First-principles data

Task: estimate the HSE06@PBE result for SnSiO4 (P21) (+3.6% uniaxial strain along [100], other dimensions held).
Answer: calculated bandgap 4.22 eV